Simulation summary

## IrGaS$_{3}$ (P2$_{1}$/m)
r2SCAN + SOC results
r2SCAN E$_{g}$ w/ SOC: 1.17 eV

## Mg$_{3}$Si$_{2}$ (C2/c)
DFT-r2SCAN results
elastic constant C$_{44}$: 27.2 GPa
elastic constant C$_{55}$: 49.2 GPa
elastic constant C$_{66}$: 0.8 GPa
elastic constant C$_{15}$: -19.4 GPa
elastic constant C$_{25}$: 11.9 GPa
elastic constant C$_{35}$: 0.9 GPa